Computed values

## tetragonal Zn2MgSi2O7 (space group P-42_1m, No. 113)
DFT-HSE06 results
computed band gap: 4.09 eV